Calculations on MgYNO in P4/mmm, #123 with LDA yield a wavenumber of the lowest-lying optical phonon at the Brillouin zone centre (negative if imaginary) of 77.86 cm^-1.
Calculations on LuGaSe$_2$ in R$\bar{3}$m, #166 with HSE06 yield a volumetric mass density of 6.446 g cm⁻³, an avg. NN distance r$_{NN}$ of 2.900 Å, a unit-cell parameter a of 4.053 Å, a cell length c of 21.87 Å and a Lu-site bond length averaged over the 6 nearest neighbours of 2.829 Å.
With HSE06, we obtain for Mo$_2$Sn$_3$Pb in Fmm2, #42 a longitudinal sound velocity v$_l$ (polycrystalline) of 4.991 km s⁻¹, a transverse wave speed c$_T$ in a polycrystalline solid of 3.007 km s⁻¹ and a θ$_D$^el of 359.4 K.
Calculations on ordered Hf$_{0.5}$Ti$_{0.5}$Al$_2$ in F$\bar{4}$3m, #216 with HSE06 yield a ΔH$_f$ of -0.43 eV per atom.